Simulation summary

Crystal	System	Method	Remark	Result
a free-standing (010) film of 6 cation layers cut from polar orthorhombic (Pca21) ZrO2	polar axis c, 1×2 cell, bare	r2SCAN+rVV10	not checked against measurements	effective coordination number (ECoN) of cation layer 1 from the higher-vacuum-level surface 5.0; effective coordination number (ECoN) of cation layer 2 from the higher-vacuum-level surface 6.6; effective coordination number (ECoN) of cation layer 3 from the higher-vacuum-level surface 6.7; effective coordination number (ECoN) of cation layer 4 from the higher-vacuum-level surface 6.6; effective coordination number (ECoN) of cation layer 5 from the higher-vacuum-level surface 6.8; effective coordination number (ECoN) of cation layer 6 from the higher-vacuum-level surface 5.3
M-phase (P21/c) HfO₂ (1̄11) film with 3 layers of metal ions and vacuum on both sides	bare slab, in-plane cell relaxed, areas from the unrelaxed cell	r2SCAN+rVV10	not checked against measurements	effective coordination number (ECoN) of cation layer 1, counted from the surface (average of the two surfaces) 5.9; effective coordination number (ECoN) of cation layer 2, counted from the surface (average of the two surfaces) 6.9
M-phase (P21/c) Hf₀.₅Zr₀.₅O₂ (111) film with 8 layers of metal ions and vacuum on both sides	Hf and Zr alternating from plane to plane, clean and uncapped	r2SCAN+rVV10	not checked against measurements	effective coordination number (ECoN) of cation layer 1, counted from the surface (average of the two surfaces) 5.55; effective coordination number (ECoN) of cation layer 2, counted from the surface (average of the two surfaces) 6.7; effective coordination number (ECoN) of cation layer 3, counted from the surface (average of the two surfaces) 6.7; effective coordination number (ECoN) of cation layer 4, counted from the surface (average of the two surfaces) 6.7